{"formula": "Ta(CH3OH)(CH3O)2(NH) adsorbate on an ε-TaN(10-11) slab with N termination", "xc": "rev-vdW-DF2", "shortest Ta-N distance (adsorbate Ta, surface N) [Å]": 2.18, "shortest Ta(adsorbate)–Ta(surface) bond length [Å]": 2.85, "shortest O-Ta distance (adsorbate O, surface Ta) [Å]": 2.15, "shortest N-Ta distance (adsorbate N, surface Ta) [Å]": 2.15, "longest Ta–O bond in the adsorbed species [Å]": 2.15, "longest C–O bond in the adsorbed species [Å]": 1.45}